We ran r2SCAN+rVV10 on magnesium substituted on the hafnium site at the 180° domain wall on (100) in ferroelectric Pca2_1 HfO2 (with the tetragonal pattern reversed and the polar layers in register, charge -2, defect at (0, 0, 0) of the non-polar parent's cell, one defect per 51 Å² of wall) and found that its minimum Mg bond length at the lowest-energy domain-wall site is 2.03 Å, its Bader partial charge of the magnesium atom at its most favorable site at the domain wall is 1.77 e, its distance from Mg to its nearest bonded neighbor in the preferred domain is 2.05 Å and its QB(Mg), lower-energy domain is 1.78 e.